With r2SCAN, we obtain for NaGdOs3Si3 (space group P4/nmm, no. 129) (remark: the magnetic order is undecided) a maximum local magnetic moment of 7.05 μ_B, a spontaneous magnetization of 0.58 T, an abs(P(EF)) of 9 % and an energetic preference for ferromagnetism over the lowest-lying alternative ordering of 0.0 meV per magnetic atom.
With r2SCAN, we obtain for Y4PtS2 (space group Cmcm, no. 63) (remark: the magnetic order is undecided) a maximum local magnetic moment of 0.04 μ_B, a spontaneous magnetization of 0.03 T and an abs(P(EF)) of 6 %.
With r2SCAN, we obtain for ScMnP (space group P-62m, no. 189) a maximum local magnetic moment of 3.29 μ_B, a spontaneous magnetization of 0.73 T, an abs(P(EF)) of 64 % and an energetic preference for ferromagnetism over the lowest-lying alternative ordering of 43 meV per magnetic atom.
Calculations on Co2HfSi (space group P63/mmc) with r2SCAN yield a maximum local magnetic moment of 0.76 μ_B, a spontaneous magnetization of 0.00 T and an abs(P(EF)) of 0.00 %.